Computed values

optB88-vdW//rev-vdW-DF2 gives *HCHO → *HCO + *H on CO*-precovered Mo(110), 12.5 CO* nm⁻² (1.12 nm² cell) (remark: the same calculation in rev-vdW-DF2 missed its lab check on clean surfaces' barriers; the barrier may be too high, as the path starts above the reactants' lowest state; any barrier to entering the layer is left out) a transition-state energy relative to the gas-phase reactant of -0.14 eV. RPBE//rev-vdW-DF2 gives the reaction Rh(MeCp)(chd)* → Rh(cyclo[C(CH2)CHCHCHCH])(chd)* + H* on Rh(111) precovered with 5.7 NH per nm² (1.57 nm² cell, chd: 1,3-cyclohexadiene) (remark: the barrier may be far too high, as the path may not begin at the reactant's lowest pose; any barrier to entering the layer is left out) a transition-state energy relative to the gas-phase reactant of 2.33 eV.